crystal & case & theory & remark & distance from the Re atom to its nearest neighbour, Ge (charge -2) [Å] & displacement of the Re atom from the lattice site (charge -2) [Å] \\
\hline
orthorhombic GeSe & Re substituting for Ge (Re$_\text{Ge}$) & HSE06 & this charge state isn't settled & 2.41 & 0.96 \\